First-principles data

Formula & Space group & Functional & Remark & ω$_{max}$(Γ) [cm⁻¹] \\
\hline
BaSnO$_{2}$Se & P4/mmm & GGA-PBE & without LO-TO splitting & 359 \\